{"formula": "NbWSe₄", "sg": "P-6m2", "case": "(0001) face", "xc": "r2SCAN+rVV10", "γ_surf [J m-2]": 0.20}
{"formula": "In₂HfO₅", "sg": "Pnma", "case": "(101) face", "xc": "DFT (r2SCAN)", "γ_surf [J m-2]": 0.99}